At the DFT (PBEsol) level, Zr6C2O(010) (Pnnm) (5.6 Å thick film) shows a γ_surf of 2.33 J m⁻². According to hybrid DFT (HSE06), zinc cyanamide(110) (I-42d) (12.4 Å thick film) has a conduction band minimum below the vacuum level of 2.42 eV. According to hybrid DFT (HSE06), Zn replacing Ag in Mg2AgO6I (R3) (substituted fraction x = 1/4) (remark: doubtful) has a calculated largest energy gap near the Fermi level of 1.685 eV. At the DFT (PBEsol) level, Sn replacing Ga (site 2 of 4) in InGa4AlP6 (Pmm2) (substituted fraction x = 1/8) shows a calculated largest energy gap near the Fermi level of 1.133 eV and a calculated energy gap between occupied and unoccupied states of 0.000 eV. At the optB88-vdW level, K substituting for Sr (site 2 of 2) in α-SrSiO3 (C2/c) (1 in 6) shows a total spin moment ms of the cell of 0.995 Bohr magnetons and a maximum site-projected spin moment of 0.089 Bohr magnetons. At the DFT (r2SCAN) level, Ru2NiGeSi2 (P4/mmm) shows an a-axis lattice constant of 2.964 Å, a c lattice constant of 8.456 Å, a mass density of 8.710 g/cm^3, a nearest-neighbor distance averaged over all atoms of 2.501 Å and a shortest interatomic contact of 2.450 Å. At the r²SCAN+D3(BJ)-ATM+SOC level, a neutral Ga antisite on the Sn site in MgGaSnN3 (Cc) (calculated in a cell of 36 atoms) shows a calculated largest energy gap near the Fermi level of 1.766 eV and a calculated energy gap between occupied and unoccupied states of 0.000 eV. According to r²SCAN+SOC, La replacing Ca in CaGa4 (I4/mmm) (substituted fraction x = 1/9) has a density of electronic states g(E) within roughly 0.4 eV on either side of the Fermi level of 0.216 states/eV per atom. At the DFT (PBEsol) level, a neutral Na vacancy in Na2NiH4 (I4/mmm) (35-atom cell) shows a density of electronic states g(E) within roughly 0.4 eV on either side of the Fermi level of 0.142 states/eV per atom. According to AM05, the neutral Ti vacancy (15-fold site) in Ti4N (Cmmm) (titanium-rich, 30 atoms/cell) (remark: doubtful: it includes the strain energy of another functional's geometry) has a defect formation enthalpy ΔHf of 4.14 eV. At the DFT (r2SCAN) level, a neutral Ga antisite on the In site (site 3 of 5) in In5Ga2P5As2 (Cm) (calculated in a cell of 42 atoms) shows a mean outward relaxation of the nearest neighbours around the defect of -0.141 Å and a maximum host-atom displacement of 0.147 Å. At the mBEEF level, the (101) surface of Ru4RhAl5 (P4/mmm) (8.7 Å film) shows a density of electronic states g(E) within roughly 0.2 eV on either side of the Fermi level of 0.585 states/eV per atom. According to DFT (PBEsol), the neutral Ga vacancy (next to 6 Cu, 7 Ga and 1 Sc) in ScCu5Ga7 (C2) (relative to the pure elements, supercell of 26 atoms) has a defect formation enthalpy ΔHf of 1.43 eV. According to DD-r²SCANH, the neutral S vacancy in CaMnOS (Cmc21) (calculated in a cell of 32 atoms) (remark: not the ground state) has a calculated largest energy gap near the Fermi level of 2.489 eV, a calculated energy gap between occupied and unoccupied states of 2.489 eV, a total spin moment ms of the cell of 40 Bohr magnetons and a maximum site-projected spin moment of 4.236 Bohr magnetons. According to MS0, TaPdCu4 (F-43m) has a density of electronic states g(E) within roughly 0.4 eV on either side of the Fermi level of 0.451 states/eV per atom. At the hybrid DFT (HSE06) level, Sc4C2SSe(11-20) (P-6m2) (5.2 Å thick film) shows an ionization energy of 4.41 eV. According to DFT (r2SCAN), VTaNbC3(110) (I4mm) (6.5 Å thick film) has a work function Φ of 3.60 eV. According to PBEsol+DMFT, LaFe2 (Fd-3m) has a largest persistent d-electron local moment in the paramagnet of 1.441 Bohr magnetons and a largest instantaneous d-shell moment m_inst of 2.211 Bohr magnetons. According to MACE-MPA-0 (machine-learned potential), Mg2Zn4Se4TeS (Cm) has an enthalpy of formation of -0.85 eV per atom. At the DFT-LDA level, a neutral H interstitial in Cu2Ni3Ge2 (R-3m) (28-atom cell, from the pure elements) (remark: doubtful: it includes the strain energy of another functional's geometry) shows a defect formation enthalpy ΔHf of -0.05 eV. At the MACE-MPA-0 (machine-learned potential) level, LaLuCu2O5 (Cm) (remark: doubtful: the cell and its end members may not have kept one structure) shows a formation energy referenced to the C2/m phases of La2Cu2O5 and Lu2Cu2O5 of 15.57 meV per atom. According to DFT (PBEsol), a neutral Cu antisite on the In site (12-fold site) in YCuIn5 (P4/mmm) (relative to the pure elements, supercell of 28 atoms) (remark: doubtful) has a defect formation enthalpy ΔHf of 0.61 eV. At the MACE-MPA-0 (machine-learned potential) level, UBi2O6 (P-3m1) shows a mean atomic volume of 14.3 Å^3/atom. According to r²SCAN+D3(BJ), ordered Mg0.4Zn0.6S(100) (I-4m2) (3.9 Å thick film) has a γ_surf of 0.62 J m⁻².